We ran DFT (r2SCAN) on Al7Os5W (space group I4mm) and found that its bulk modulus B0 is 231 GPa.
We ran r2SCAN+rVV10 on Bi3SbS6 (space group P2_1/m) and found that its bulk modulus B0 is 34 GPa.
When Nb2GaLi7O10 (space group P-1) is calculated with DFT (r2SCAN), the bulk modulus B0 is 111 GPa.
We ran r2SCAN+rVV10 on Zn2Cd2PSe2Br (space group Pc) and found that its bulk modulus B0 is 51 GPa.
When Zr8Sc7CuN16 (space group I4/mmm) is calculated with DFT (r2SCAN), the bulk modulus B0 is 238 GPa.
We ran r2SCAN+U+rVV10 on TiTl2F6 (space group P-3m1) and found that its bulk modulus B0 is 40 GPa.
When Ni2Y2S (space group R-3m) is calculated with DFT-PBEsol, the bulk modulus B0 is 101 GPa.
We ran DFT (r2SCAN) on FeTa4Si (space group P4/mcc) and found that its bulk modulus B0 is 219 GPa.
We ran DFT (r2SCAN) on In2VO4(PO4) (space group Amm2) and found that its bulk modulus B0 is 90 GPa.
When Rh2TaVO8 (space group Imm2) is calculated with r2SCAN+rVV10, the bulk modulus B0 is 254 GPa.
When LuK3F6 (space group Ia-3) is calculated with r2SCAN+rVV10, the bulk modulus B0 is 36 GPa.
We ran r2SCAN+rVV10 on ThPd2La4Te8 (space group C2) and found that its bulk modulus B0 is 53 GPa.
We ran DFT (r2SCAN) on Ga7InMg4Te16 (space group P1) and found that its bulk modulus B0 is 29 GPa.
When CuMgTi2O6 (space group P-1) is calculated with r2SCAN+U, the bulk modulus B0 is 159 GPa.
We ran DFT (r2SCAN) on Zr35N36 (space group P-6m2) and found that its bulk modulus B0 is 251 GPa.
We ran DFT (r2SCAN) on α-SnO (space group P4/nmm) and found that its bulk modulus B0 is 37 GPa. Experiment gives it a bulk modulus of 35 GPa.